Computed values

- m-ZrO2, Ga–N defect pair (Ga_Zr–N_O), charge -1, spin 1/2, on the O site with 3 Zr at a mean 2.09 Å, about C1 symmetry, nucleus: Zr with 6 O at 2.05 to 2.30 Å and 1 N at 2.21 Å, 2.21 Å from the atom with the most spin: DD-PBE0 on HSE06 geometries (remark: this charge is never the stable one) C_Q(⁹¹Zr) -24.7 MHz, N↑ − N↓ in the atom's Voronoi cell -0.008 electrons